Calculated properties

Q: What does r2SCAN+rVV10 give for the C₁₀H₈N₁₄Zn (001) surface (space group P1̄, No. 2) (outermost layer H, subsurface N, from the bulk band edges)?
A: The ionization potential is 5.41 eV.

Task: estimate the HSE06 result for the AlBa₂BiS₅ (100) surface (space group Cmc2₁, No. 36) (outermost layer AlBa2BiS5, subsurface AlBa2BiS5, from the bulk band edges).
Answer: ionization potential 5.25 eV

Q: What does r²SCAN give for the chalcopyrite BCuS₂ (103) surface (outermost layer Cu, subsurface S, from the bulk band edges)?
A: The ionization potential is 5.34 eV.

Q: What does HSE06 give for the O₆Ta₂Zn (100) surface (space group Imm2, No. 44) (outermost layer 2 O, subsurface ZnTa₂O₂, from the bulk band edges)?
A: The ionization potential is 8.05 eV.